First-principles data

We ran DFT (PBEsol) on NaSb (P6_3/mmc, No. 194) and found that its N(E) within ~0.2 eV of EF is 0.703 states/eV per atom and its ΔE relative to P21/c is 690.3 meV/atom.